Simulation summary

α-TeO2 (space group No. 92), Li interstitial, chemical potentials referenced to the elemental phases; rev-vdW-DF2 with HSE06 band edges (remark: a lower state may be missing; not checked against measurements); defect formation energy at mid-gap: -2.04 eV; preferred defect charge q with the electron chemical potential at mid-gap: 1 e
intermediate in the aqueous cleavage of the Si-As bond of SiH2(OH)-AsH2 (a cluster model of arsenic-doped silicon) by HF2⁻, 3 further explicit waters, etchant at 1 mol/L, associative path; at this point: adduct; ωB97M-V/SMD//B3LYP-D4; WBI of the Si–As bond to the leaving group: 0.92; partial charge on the central Si from IAO population analysis: 1.04 e; partial charge on the leaving arsenic from intrinsic atomic orbital analysis: -0.16 e; Wiberg bond order (WBO) of the new silicon–fluorine bond: 0.43
monoclinic ZrO2(-111), hydroxylated (4.5 bridging OH per nm²), reaction O-H* + Ru(tmm)(CO)3 → O-Ru(CO)3(tmm·H)* (Ru(tmm)(CO)3 = tricarbonyl(trimethylenemethane)ruthenium) at a full inhibitor layer of butanal (bound by butanal + H* → C4H9O*; 3.0 per nm²), less one molecule per cell,, surface cell area 1.33 nm², p = 10 Pa; transition-state theory on rev-vdW-DF2//r²SCAN+rVV10 (remark: not checked against measurements; from a constrained structure, not a true saddle; the true top may be higher; with estimated vibrations); Arrhenius Ea of the reaction from the adsorbed state at 250 °C: 1.15 eV; log10(k/s⁻¹) from the adsorbed state at 250 °C: 2.9; log10 of the backward rate constant (s⁻¹) at 250 °C: 6.7; log10(r_fwd / s⁻¹) per site at 250 °C, reverse reaction neglected: -4.1
amorphous InGaZnO4 of low density (4.75 g/cm³), In atom (with a share of the trapped electrons; neighbours O at 2.08, 2.17, 2.27 and 2.54 Å; nearest metal Ga at 2.61 Å; 1.46 Å from the defect) at an O vacancy (charge 0; the missing O was bonded to 2 In and 1 Ga; nearest metals In at 1.5 Å, Ga at 1.9 Å, Zn at 3.0 Å, In at 3.1 Å and Ga at 3.4 Å); LAK ΔSCF on r²SCAN geometries (remark: not checked against measurements; a learned potential made the glass; includes a lasting rearrangement of the glass); In 3d XPS binding energy shift vs. the mean over In atoms in the defect-free film: -0.24 eV